Calculated properties

Compound; Case; Functional; Remark; Result
amorphous 2:1:2 indium-gallium-zinc oxide; "metal with a share of the trapped electrons at interstitial H (charge -1; with two electrons trapped on metals)"; HSE06 on r2SCAN geometries; "such values missed their lab check, which had only other elements; a learned potential made the glass; most sites may ionize in a larger cell; some sites aren't minima in HSE06; most sites include a lasting rearrangement of the glass; most sites are probably less stable than at charge +1"; "mean absolute nuclear quadrupole coupling constant C_Q of indium-115 across 19 sites where that atom is indium 281 MHz; smallest absolute ¹¹⁵In quadrupole coupling constant C_Q among 19 sites where the atom is In 151 MHz; ¹¹⁵In C_Q magnitude (max. of 19 In sites) 405 MHz; standard deviation (1σ) of the magnitude of the ¹¹⁵In quadrupolar coupling constant C_Q over 19 In sites 68 MHz; average absolute ¹¹⁵In quadrupole coupling constant C_Q for the 10 sites where In is bonded to 4 O 278 MHz; average absolute ¹¹⁵In quadrupole coupling constant C_Q for the 8 sites where In is bonded to 5 O 281 MHz"
amorphous indium zinc oxide with an atomic In:Zn ratio of 5:1; metal with a share of the trapped electrons at an O vacancy (charge 0); LAK on r2SCAN geometries; "such values missed their lab check, which had only other elements; a learned potential made the glass; most sites may ionize in a larger cell; some sites aren't minima in HSE06; some sites include a lasting rearrangement of the glass"; "mean absolute nuclear quadrupole coupling constant C_Q of indium-115 across 10 sites where that atom is indium 243 MHz; smallest absolute ¹¹⁵In quadrupole coupling constant C_Q among 10 sites where the atom is In 157 MHz; ¹¹⁵In C_Q magnitude (max. of 10 In sites) 345 MHz; standard deviation (1σ) of the magnitude of the ¹¹⁵In quadrupolar coupling constant C_Q over 10 In sites 65 MHz; average absolute ¹¹⁵In quadrupole coupling constant C_Q for the 3 sites where In is bonded to 3 O 253 MHz; average absolute ¹¹⁵In quadrupole coupling constant C_Q for the 3 sites where In is bonded to 4 O 231 MHz"